Computed values

At the GGA-PBEsol level, Hf₂Ti₃Ga₄ (space group Cmcm) shows a density of 8.62 g/cm³, an energy above competing phases of 50 meV/atom and a states at Fermi level of 1.11 per eV per atom. At the r²SCAN level, ThFe₄Co (space group P6̄m2) shows a density of 9.39 g/cm³, an energy above competing phases of 64 meV/atom, a cohesive energy of 4.91 eV/atom and a states at Fermi level of 0.63 per eV per atom. According to r²SCAN+rVV10, Li4CaSb2 (space group R-3m) has a density of 3.42 g/cm³, an energy above competing phases of 10 meV/atom and a cohesive energy of 2.92 eV/atom. At the r²SCAN level, Sr₃Al₂O₆ (space group C2/m) shows a density of 3.47 g/cm³, an energy above competing phases of 244 meV/atom and a cohesive energy of 5.66 eV/atom. According to r²SCAN, Fe2Ni5Al (space group I4/mmm) has a density of 8.11 g/cm³, an energy above competing phases of 23 meV/atom, a cohesive energy of 4.75 eV/atom and a states at Fermi level of 0.60 per eV per atom. According to r²SCAN+rVV10, CaSb₂Te₄ (space group R3̄m) has a density of 5.72 g/cm³, an energy above competing phases of 39 meV/atom and a cohesive energy of 3.15 eV/atom. According to r²SCAN, CaZrGeO5 (space group P-1) has a density of 4.43 g/cm³, an energy above competing phases of 10 meV/atom and a cohesive energy of 6.21 eV/atom. At the r²SCAN+rVV10 level, CdSiP2 (space group I-42d) shows a density of 3.99 g/cm³, an energy above competing phases of -121 meV/atom and a cohesive energy of 3.59 eV/atom. When it is measured, the density is 3.97 g/cm³ (chalcopyrite, pycnometric). At the r²SCAN level, EuIr₂Al₂ (space group P4/nmm) shows a density of 10.66 g/cm³, an energy above competing phases of -1 meV/atom, a cohesive energy of 5.60 eV/atom and a states at Fermi level of 0.66 per eV per atom. According to r²SCAN, Zn₂TeO₅ (space group C2/c) has a density of 6.29 g/cm³, an energy above competing phases of 20 meV/atom and a cohesive energy of 3.80 eV/atom. According to r²SCAN+U+rVV10, Sr2Ag2O5 (space group Pna21) has a density of 5.62 g/cm³ and an energy above competing phases of 46 meV/atom. According to r²SCAN, FeS₂Cl₅ (space group P1) has a density of 1.86 g/cm³, an energy above competing phases of 36 meV/atom and a cohesive energy of 2.76 eV/atom.